[PET-MAD (a learned potential, unrelaxed)] sulfur incorporated in the film on the germanium site surrounded by 4 titanium and 3 germanium atoms (site 6) in sample 2 of germanium contacted with amorphous Ti₀.₅₀Ge₀.₅₀: segregation energy relative to the bulk = -2.22 eV
[r2SCAN (VASP, relaxed)] sample 4 of the Ga-doped amorphous Ti₀.₅₀(Si,Ge)0.50 contact on Si₀.₅Ge₀.₅ (dopant replacing Si at film site 8, next to 6 Ti and 2 Si): segregation energy relative to the bulk = -0.246 eV, electron SBH shift = 0.0115 eV, dopant-induced volume change = 1.11 Å3
[HSE06 (VASP, unrelaxed)] P for Ge in plane 4 (site 4, with 1 Ge and 3 Si as neighbours) at a contact of amorphous Ti0.33(Si,Ge)0.67 on Si0.5Ge0.5, sample 2: segregation energy relative to the bulk = -0.538 eV, electron SBH shift = -1.06 eV
[r2SCAN (VASP, relaxed, k points: 4, spin orbit: False)] indium impurity occupying silicon site 1 in plane 5, surrounded by 4 Si, at an amorphous Ni₀.₅₀Si₀.₅₀ contact on silicon (sample 4): segregation energy relative to the bulk = -0.156 eV, electron SBH shift = -0.0977 eV, dopant-induced volume change = 9.25 Å3
[r2SCAN (our DFT code, unrelaxed)] phosphorus incorporated in the film on the Si site surrounded by 7 Ti and 1 Si atoms (site 12) in wide sample 1 of silicon contacted with amorphous Ti₀.₅₀Si₀.₅₀: segregation energy relative to the bulk = -1.05 eV, electron SBH shift = -0.00893 eV
[PET-MAD (a learned potential, unrelaxed)] boron incorporated in the film on the silicon site surrounded by 4 titanium and 2 silicon atoms (site 2) in sample 14 of silicon contacted with amorphous Ti₀.₅₀Si₀.₅₀: segregation energy relative to the bulk = -0.746 eV
[PET-MAD (a learned potential, unrelaxed)] arsenic incorporated interstitially in an amorphous Ti₀.₃₃Si₀.₆₇ film contacting Si (site 2 of sample 2, with 1 titanium and 6 silicon neighbors): segregation energy relative to the bulk = 3.53 eV
[r2SCAN (VASP, relaxed)] selenium replacing silicon at site 1 (surrounded by 1 Ti and 4 Si) in atomic plane 2 of sample 2 of an amorphous Ti₀.₅₀Si₀.₅₀ contact on silicon: segregation energy relative to the bulk = -1.44 eV, electron SBH shift = 0.376 eV, dopant-induced volume change = 0.216 Å3